Computed values

crystal & system & theory & remark & ¹⁷O QCC (C_Q) [MHz] \\
\hline
melt-quenched amorphous InGaZnO₄ (quench rate 270 K/ps) & O atom (bonded to 2 In and 2 Ga; 2.81 Å from the defect) at interstitial H (charge +1; as a hydroxyl; nearest metals Zn at 2.5 Å, In at 2.8 Å, In at 2.8 Å, Ga at 3.0 Å and In at 3.1 Å) & HSE06 on r2SCAN geometries & such values missed their lab check; a learned potential made the glass & 3.54 \\